Simulation summary

ThPtAl3 (I4mm) by r2SCAN meta-GGA -> E_f -0.92 eV/atom
Lu2Te4O11 (C2/c) by HSE06 hybrid DFT -> theoretical bandgap energy 4.61 eV